Calculated properties

r2SCAN meta-GGA run on Ag2SnAsS4 (P1) finished: ⟨V_Bader⟩(Ag) = 19.3 Å3, ⟨V_Bader⟩(Sn) = 19.9 Å3, ⟨V_Bader⟩(As) = 17.7 Å3, ⟨V_Bader⟩(S) = 23.3 Å3
r2SCAN meta-GGA run on orthorhombic platinum monosilicide finished: ⟨V_Bader⟩(Pt) = 19.7 Å3, ⟨V_Bader⟩(Si) = 10.5 Å3
r2SCAN meta-GGA run on Ti4PdSi (P4/mcc) finished: ⟨V_Bader⟩(Ti) = 13.7 Å3, ⟨V_Bader⟩(Pd) = 21.7 Å3, ⟨V_Bader⟩(Si) = 21.1 Å3
r2SCAN meta-GGA run on Cu2ZnSiTe2Se2 (Fmm2) finished: ⟨V_Bader⟩(Cu) = 15.9 Å3, ⟨V_Bader⟩(Zn) = 16.2 Å3, ⟨V_Bader⟩(Si) = 13.5 Å3, ⟨V_Bader⟩(Te) = 34.9 Å3, ⟨V_Bader⟩(Se) = 29.6 Å3
r2SCAN meta-GGA run on YPd14Bi (P4/mmm) finished: ⟨V_Bader⟩(Y) = 12.8 Å3, ⟨V_Bader⟩(Pd) = 16.1 Å3, ⟨V_Bader⟩(Bi) = 18.1 Å3
r2SCAN meta-GGA run on Na5H7Se4O18 (P-1) finished: ⟨V_Bader⟩(Na) = 8.7 Å3, ⟨V_Bader⟩(H) = 1.6 Å3, ⟨V_Bader⟩(Se) = 8.3 Å3, ⟨V_Bader⟩(O) = 17.3 Å3
r2SCAN meta-GGA run on CuMg7O8 (P4/mmm) finished: ⟨V_Bader⟩(Cu) = 8.7 Å3, ⟨V_Bader⟩(Mg) = 4.5 Å3, ⟨V_Bader⟩(O) = 13.6 Å3
r2SCAN meta-GGA run on CaIr2ZnSi (P4/nmm) finished: ⟨V_Bader⟩(Ca) = 12.6 Å3, ⟨V_Bader⟩(Ir) = 24.8 Å3, ⟨V_Bader⟩(Zn) = 13.8 Å3, ⟨V_Bader⟩(Si) = 9.4 Å3
r2SCAN meta-GGA run on MnZnGa2 (P4/mmm) finished: ⟨V_Bader⟩(Mn) = 12.7 Å3, ⟨V_Bader⟩(Zn) = 14.0 Å3, ⟨V_Bader⟩(Ga) = 16.1 Å3
r2SCAN+rVV10 run on K2NaPaTe4 (P2/m) finished: ⟨V_Bader⟩(K) = 22.7 Å3, ⟨V_Bader⟩(Na) = 10.0 Å3, ⟨V_Bader⟩(Pa) = 22.6 Å3, ⟨V_Bader⟩(Te) = 52.1 Å3
r2SCAN+rVV10 run on EuMg5Sb4 (P-3m1) finished: ⟨V_Bader⟩(Eu) = 22.2 Å3, ⟨V_Bader⟩(Mg) = 7.6 Å3, ⟨V_Bader⟩(Sb) = 53.7 Å3
r2SCAN+rVV10 run on C10H8CoN2O6V2 (P-1) finished: ⟨V_Bader⟩(N) = 12.9 Å3, ⟨V_Bader⟩(H) = 5.7 Å3, ⟨V_Bader⟩(Co) = 10.0 Å3, ⟨V_Bader⟩(V) = 7.7 Å3, ⟨V_Bader⟩(C) = 10.5 Å3, ⟨V_Bader⟩(O) = 17.3 Å3
r2SCAN meta-GGA run on Na2SrV4O12 (P4/nbm) finished: ⟨V_Bader⟩(Na) = 8.9 Å3, ⟨V_Bader⟩(Sr) = 16.3 Å3, ⟨V_Bader⟩(V) = 7.6 Å3, ⟨V_Bader⟩(O) = 17.4 Å3
r2SCAN meta-GGA run on Ba5InGe2 (I4/mcm) finished: ⟨V_Bader⟩(Ba) = 35.9 Å3, ⟨V_Bader⟩(In) = 68.1 Å3, ⟨V_Bader⟩(Ge) = 41.4 Å3
r2SCAN meta-GGA run on KAu (potassium auride) (Pm-3m) finished: ⟨V_Bader⟩(K) = 20.4 Å3, ⟨V_Bader⟩(Au) = 40.0 Å3
r2SCAN+rVV10 run on Y5Sb4Se (I4/mmm) finished: ⟨V_Bader⟩(Y) = 16.7 Å3, ⟨V_Bader⟩(Sb) = 41.4 Å3, ⟨V_Bader⟩(Se) = 35.1 Å3